Q: What does DD-PBE0 on HSE06 geometries give for Pt<sub>Si</sub>–Sn<sub>Si</sub> in c-silicon (charge -1, spin 1/2, about C1 symmetry, nucleus: Sn with 3 Si at 2.55 to 2.56 Å and 1 Pt at 2.56 Å, part of the defect, 2.56 Å from the atom with the most spin) (remark: sensitive to the k-mesh; the isotropic part lacks core polarization)?
A: The ¹¹⁹Sn isotropic hyperfine parameter is 79.3 MHz and the ¹¹⁹Sn dipolar hyperfine coupling T (A∥ = a<sub>iso</sub> + 2T) is -1.97 MHz.

Q: What does r2SCAN on HSE06 geometries give for N<sub>O</sub>–Zn<sub>Sn</sub> in rutile tin dioxide (charge 0, spin 1/2, about C1 symmetry, nucleus: Sn with 5 O at 2.02 to 2.11 Å and 1 N at 2.16 Å, 2.16 Å from the atom with the most spin) (remark: the isotropic part lacks core polarization)?
A: The ¹¹⁹Sn isotropic hyperfine parameter is 345 MHz and the ¹¹⁹Sn dipolar hyperfine coupling T (A∥ = a<sub>iso</sub> + 2T) is 9.92 MHz.